First-principles data

| Compound | Symmetry | System | Method | Remark | Result |
|---|---|---|---|---|---|
| MgHfO3 | R-3, No. 148 | neutral Hf monovacancy, 40-atom supercell, elemental reference states | DFT (LDA) | doubtful: it includes the strain energy of another functional's geometry | defect formation enthalpy ΔHf 16.95 eV |
| ordered Cs0.25K0.75VN2 | P-4m2, No. 115 | - | DFT (r2SCAN) | doubtful: the cell and its end members may not have kept one structure | enthalpy of mixing ΔH_mix from the Fd-3m end members CsVN2 and KVN2 -1.977 meV/atom |
| YPd2Si2 | I4/mmm, No. 139 | - | r2SCAN+SOC | - | average DOS within approximately ±0.2 eV of the Fermi level 0.463 states/eV per atom |
| Ca2Au3InGa4 | P-4m2, No. 115 | substitutional Cd impurity at the Ga site (site 1 of 3), 12.5% Cd-doped | DFT (r2SCAN) | - | average DOS within approximately ±0.4 eV of the Fermi level 0.397 states/eV per atom |
| CsRbAuP | Amm2 | neutral Au vacancy, 32-atom cell | DFT (LDA) | doubtful: the moment doesn't fit the electron count, so bands are partly filled on this k-mesh | net spin magnetization integrated over the cell 0.741 μ_B; highest spin moment of any atom 0.098 μ_B |
| ordered K2Na0.5Li0.5P | C2/m, No. 12 | - | hybrid DFT (HSE06) | doubtful: it includes the strain energy of another functional's geometry | enthalpy of mixing ΔH_mix from the P63/mmc end members K2NaP and K2LiP 6.356 meV/atom |
| TlIn4I5 | Immm | - | DFT (PBEsol) | without LO-TO splitting | highest optical phonon frequency at Γ 87 cm^-1 |
| TiPdSi | P-62m | - | AM05 | - | average DOS within approximately ±0.4 eV of the Fermi level 0.646 states/eV per atom |
| La8As4PSe3 | R-3m, No. 166 | substitutional K impurity at the La site (next to 3 As and 3 Se), site fraction 1/16 | DFT (r2SCAN) | - | substitution energy E_sub 1.77 eV |
| (311) Mn3Ge surface | Pm-3m, No. 221 | 6.5 Å thin film | DFT (PBEsol) | doubtful | total magnetic moment per atom 0.72 μ_B/atom |
| Ni3AuZn2 | P4/mmm | - | DFT (PBEsol) | - | cell volume per atom 12.2 Å³ per atom |
| BaAu2O2 | I4_1/amd, No. 141 | neutral O monovacancy, 30-atom supercell, elemental reference states | r2SCAN+rVV10 | doubtful: it includes the strain energy of another functional's geometry | defect formation enthalpy ΔHf 2.50 eV |